We ran PBEsol on Zr6Ga2C (space group P21/c) and found that its heat of formation is -0.48 eV atom⁻¹.
We ran HSE06+D3 on Bi2SnTe4 (space group R-3m) and found that its heat of formation is -0.28 eV atom⁻¹. Measurements on it find a formation enthalpy of -170.5 kJ/mol (298 K, EMF).
When Nb2NiSi2 (space group Immm) is calculated with r²SCAN, the heat of formation is -0.77 eV atom⁻¹.
We ran r²SCAN on Pd9ZnSb2 (space group P4/mmm) and found that its heat of formation is -0.39 eV atom⁻¹.